DFT results

Heusler Fe2CrSi
functional: r2SCAN
minimum iron–chromium bond distance d_min: 2.41 Å
minimum iron–silicon bond distance d_min: 2.41 Å

MgIrSn (Pnma)
functional: r2SCAN
minimum iridium–tin bond distance d_min: 2.62 Å
minimum magnesium–iridium bond distance d_min: 2.74 Å

alluaudite-type KCu4(AsO4)3
functional: r2SCAN+U
minimum arsenic–oxygen bond distance d_min: 1.68 Å
minimum copper–oxygen bond distance d_min: 1.92 Å
minimum potassium–oxygen bond distance d_min: 2.65 Å

C12H18N2O3S (P-1)
functional: r2SCAN+rVV10
minimum hydrogen–nitrogen bond distance d_min: 1.02 Å
minimum carbon–hydrogen bond distance d_min: 1.08 Å
minimum carbon–oxygen bond distance d_min: 1.25 Å
nearest-neighbour spacing d(C–C): 1.39 Å
minimum oxygen–sulfur bond distance d_min: 1.44 Å

Na3FeO3 (Cc)
functional: r2SCAN+U
minimum iron–oxygen bond distance d_min: 1.85 Å
minimum sodium–oxygen bond distance d_min: 2.22 Å

Y3IrCu2Al3 (P-62m)
functional: r2SCAN
minimum iridium–aluminum bond distance d_min: 2.62 Å
minimum copper–aluminum bond distance d_min: 2.75 Å
minimum yttrium–iridium bond distance d_min: 2.91 Å

CuNiInF6 (P-31c)
functional: r2SCAN+U
minimum nickel–fluorine bond distance d_min: 2.02 Å
minimum indium–fluorine bond distance d_min: 2.10 Å
minimum copper–fluorine bond distance d_min: 2.23 Å

RbNaLiBr3 (C2/m)
functional: r2SCAN+rVV10
minimum lithium–bromine bond distance d_min: 2.46 Å
minimum sodium–bromine bond distance d_min: 2.91 Å
minimum rubidium–bromine bond distance d_min: 3.35 Å

Pm6UO12 (R-3)
functional: r2SCAN
minimum uranium–oxygen bond distance d_min: 2.09 Å
minimum promethium–oxygen bond distance d_min: 2.30 Å

Zn2NiWO6 (P21/c)
functional: r2SCAN+U
minimum tungsten–oxygen bond distance d_min: 1.90 Å
minimum zinc–oxygen bond distance d_min: 1.99 Å
minimum nickel–oxygen bond distance d_min: 2.00 Å

Bi2VSe4 (C2/m)
functional: r2SCAN+rVV10
minimum vanadium–selenium bond distance d_min: 2.60 Å
minimum bismuth–selenium bond distance d_min: 2.77 Å

K2Os3VO12 (Cm)
functional: r2SCAN
minimum vanadium–oxygen bond distance d_min: 1.73 Å
minimum osmium–oxygen bond distance d_min: 1.80 Å
minimum potassium–oxygen bond distance d_min: 2.71 Å

SrIn4S7 (Pmmn)
functional: r2SCAN+rVV10
minimum indium–sulfur bond distance d_min: 2.44 Å
minimum strontium–sulfur bond distance d_min: 3.03 Å

Mg2Pd3Pt4 (C2/m)
functional: r2SCAN
minimum magnesium–palladium bond distance d_min: 2.76 Å
nearest-neighbour spacing d(Pt–Pt): 2.76 Å

BaCu2(TeO3)2Cl2 (P21)
functional: r2SCAN+U
minimum tellurium–oxygen bond distance d_min: 1.88 Å
minimum copper–oxygen bond distance d_min: 1.93 Å
minimum copper–chlorine bond distance d_min: 2.34 Å
minimum barium–oxygen bond distance d_min: 2.58 Å

MgHf4Ir5 (P4/mmm)
functional: r2SCAN
minimum hafnium–iridium bond distance d_min: 2.75 Å
minimum magnesium–iridium bond distance d_min: 2.81 Å